Computed values

formula	symmetry	method	result
orthorhombic Ca7Sn2GeN2	#65	DFT (r2SCAN)	ρ × λ (worst axis) 544 ×10⁻¹⁶ Ω m²
tetragonal Nb5GaSb2	#140	DFT (r2SCAN)	ρ × λ (worst axis) 23.1 ×10⁻¹⁶ Ω m²
Hf3Ni2Pt2As4	Pm	DFT (r2SCAN)	ρ × λ (worst axis) 174 ×10⁻¹⁶ Ω m²
orthorhombic Ta3NbCo2	#42	DFT (r2SCAN)	ρ × λ (worst axis) 14.0 ×10⁻¹⁶ Ω m²
Li2Ta3N5	C2/m	DFT (r2SCAN)	ρ × λ (worst axis) 38.3 ×10⁻¹⁶ Ω m²
tetragonal IrPd4Al5	#123	DFT (r2SCAN)	ρ × λ (worst axis) 13.2 ×10⁻¹⁶ Ω m²
La6Bi3Te2Se	C2/m	r2SCAN+rVV10	ρ × λ (worst axis) 30.7 ×10⁻¹⁶ Ω m²
rhombohedral Ca4MgAl2	#166	DFT (r2SCAN)	ρ × λ (worst axis) 39.9 ×10⁻¹⁶ Ω m²
triclinic Mg2PtSn2	#2	DFT (r2SCAN)	ρ × λ (worst axis) 27.6 ×10⁻¹⁶ Ω m²
Ta5GeB2	I4/mcm	DFT (r2SCAN)	ρ × λ (worst axis) 21.8 ×10⁻¹⁶ Ω m²
monoclinic Zn4Ga5Al2	#12	DFT (r2SCAN)	ρ × λ (worst axis) 12.5 ×10⁻¹⁶ Ω m²
monoclinic Sc2V4Ga3C3	#15	DFT (r2SCAN)	ρ × λ (worst axis) 37.8 ×10⁻¹⁶ Ω m²; spin polarization P of the electric current 4 %
monoclinic Ta4V2C3S3	#15	DFT (r2SCAN)	ρ × λ (worst axis) 60.3 ×10⁻¹⁶ Ω m²
rhombohedral TaVC2	#166	DFT (r2SCAN)	ρ × λ (worst axis) 12.4 ×10⁻¹⁶ Ω m²
tetragonal WPt5Zn4	#123	DFT (r2SCAN)	ρ × λ (worst axis) 18.1 ×10⁻¹⁶ Ω m²
BaCu4SnP2	P4/mmm	DFT (r2SCAN)	ρ × λ (worst axis) 26.3 ×10⁻¹⁶ Ω m²
tetragonal Ca2CuAu3Ga4	#115	DFT (r2SCAN)	ρ × λ (worst axis) 29.8 ×10⁻¹⁶ Ω m²
orthorhombic AgAu5	#38	DFT (r2SCAN)	ρ × λ (worst axis) 10.7 ×10⁻¹⁶ Ω m²
tetragonal Sc4MgRh5	#123	DFT (r2SCAN)	ρ × λ (worst axis) 20.7 ×10⁻¹⁶ Ω m²
orthorhombic Mn3Fe	#71	DFT (r2SCAN)	ρ × λ (worst axis) 20.4 ×10⁻¹⁶ Ω m²
La2Ag2GeSi	P3m1	DFT (r2SCAN)	ρ × λ (worst axis) 285 ×10⁻¹⁶ Ω m²
ScTi	Pbcm	DFT (r2SCAN)	ρ × λ (worst axis) 247 ×10⁻¹⁶ Ω m²
Hf2AlB6	P6/mmm	DFT (r2SCAN)	ρ × λ (worst axis) 15.4 ×10⁻¹⁶ Ω m²
orthorhombic Ti3NbIn2	#65	DFT (r2SCAN)	ρ × λ (worst axis) 37.0 ×10⁻¹⁶ Ω m²